Formula; Symmetry; Method; Remark; Energy of formation [eV/atom]
ordered Hf1.5Ti0.5Ru; Amm2; BLYP; doubtful: it includes the strain energy of another functional's geometry; -0.5